With r²SCAN+rVV10, we obtain for YZn3GaBi4 (space group P3m1) a density of 7.69 g cm⁻³, a decomposition energy ΔEd (compound minus competing phases) of 167 meV/atom, an atomization energy per atom of 2.63 eV/atom and a N(EF) of 0.14 per eV per atom.

Calculations on the (01-15) surface plane of HfW4C5 (space group R3m) with r2SCAN meta-GGA yield an E_surf of 3.29 J m-2.

With r2SCAN meta-GGA, we obtain for SrNi5Si3 (space group Cmcm) a bulk modulus B0 of 143 GPa.

With r²SCAN+rVV10, we obtain for GaNbTe3 (space group C2) a calculated E_gap of 0.00 eV.

Calculations on SrZnSn5 (space group Pbam) with r2SCAN meta-GGA yield a formation energy from the elements of -0.25 eV/atom.

With r2SCAN meta-GGA, we obtain for ZrO2 (zirconium(IV) oxide) (space group Pbcn) a bulk modulus B0 of 143 GPa. In the lab, ZrO2 (ZrO2 type, 7-coordinated, P21/c) shows a bulk modulus of 210 GPa.

With r²SCAN+rVV10, we obtain for Mn5AgAs2 (space group I4/mcm) an atomic volume of 16.0 Å3/atom.

Calculations on FeNi2Si3 (space group Pnma) with r2SCAN meta-GGA yield a G of 101.3 GPa and an E-modulus of 255 GPa.

Calculations on Cs4Zn3CrO8 (space group P-4) with HSE06 hybrid DFT yield a calculated E_gap of 2.29 eV.

With r²SCAN+U, we obtain for Li8Mn3Hf4O15 (space group Cm) an atomic volume of 10.7 Å3/atom.

Calculations on LiHgPb2 (space group P4/mmm) with r2SCAN meta-GGA yield a formation energy from the elements of -0.15 eV/atom.

Calculations on SrCuS2O6 (space group P-1) with r2SCAN meta-GGA yield a formation energy from the elements of -1.76 eV/atom.